We ran LDA on ordered Cd₀.₅Hg₀.₅S₀.₇₅Te₀.₂₅ (P3m1) and found that its theoretical band gap is 0.00 eV.
When WS₂ (P2₁/c) is calculated with r²SCAN, the theoretical band gap is 0.00 eV. In experiments on WS2 (2H, P63/mmc), the band gap is 1.35 eV (single crystal, 300 K, indirect, optical absorption).